Formula & Space group & Case & expt. & Theory & Remark & Result \\
\hline
Zr$_{2}$N & I4$_{1}$/amd & (1 0 1) surface plane, 8.1 Å thick film & - & WC & doubtful: it includes the strain energy of another functional's geometry & surface energy σ 2.3 J/m^2 \\
Ir2CuZn5 & I4/mmm & Pd substituting for Ir, 1 in 8 & - & LDA & - & density of electronic states g(E) within roughly 0.4 eV on either side of the Fermi level 0.356 states/eV per atom \\
alpha-elemental iron & - & (1 1 0) surface plane, 7.9 Å thick film & Fe (Im-3m): mean surface energy 1.95 J/m² (in ultra high vacuum or helium) & r2SCAN & - & surface energy σ 2.5 J/m^2 \\
In$_{2}$AuSc$_{3}$ & P4/mmm & (1 1 0) surface plane, 9.4 Å thick film & - & r2SCAN & - & mean distance to the closest neighbouring atom 2.938 Å; height difference between the highest and lowest nuclei in the film 7.247 Å; shortest interatomic contact 2.760 Å \\
HgCd$_{4}$S$_{3}$Te$_{2}$ & Cm & (0 1 0) surface plane, 8.6 Å thick film & - & HISS & - & theoretical min. direct gap 2.538 eV \\
cesium dibromoiodate(I) & R-3m & (10-10) surface plane, 3.7 Å thick film & - & r2SCAN+D4+SOC & doubtful: a label or description may not fit the structure that was computed & EA 3.7 eV \\
AgY$_{5}$ & P4/mmm & (1 0 1) surface plane, 13.6 Å thick film & - & SOGGA & - & theoretical band gap 0.0 eV \\
Ga$_{2}$Ca$_{4}$N & I4$_{1}$/amd & (1 0 1) surface plane, 9.3 Å thick film & - & HSE06 & doubtful: it includes the strain energy of another functional's geometry & surface energy σ 0.7 J/m^2 \\
WSrO$_{3}$ & Imma & - & - & HSE06 & - & theoretical band gap 0.0 eV \\
IrNb & P4/mmm & (1 0 1) surface plane, 4.6 Å thick film & - & HSE06 & doubtful: the cells may differ in a second way, such as a distortion that only some of them made, so their differences needn't come from the stated change & work function Φ 4.4 eV \\
Fe$_{3}$Sr$_{2}$O$_{3}$S$_{2}$ & Pbam & Cl$_{S}$, 1-in-8 replacement & - & LDA & doubtful: it includes the strain energy of another functional's geometry & substitution energy E$_{sub}$ -0.1 eV \\
triiron silicide & Fm-3m & Au$_{Si}$, 1-in-8 replacement & - & LDA & doubtful: it includes the strain energy of another functional's geometry & substitution energy E$_{sub}$ 3.4 eV \\